Computed values

With hybrid DFT (HSE06), we obtain for the fluorine-fluorine pair (F_i–F_i) in GaN (gallium nitride) (charge -1, spin 1/2, about Cs symmetry, nucleus: Ga with 4 N at 1.96 to 1.97 Å, 1.96 Å from the atom with the most spin) (remark: the isotropic part lacks core polarization) a ⁶⁹Ga isotropic hyperfine coupling of -53.7 MHz and a ⁶⁹Ga anisotropic hyperfine parameter b (A∥ = a + 2b) of 0.87 MHz.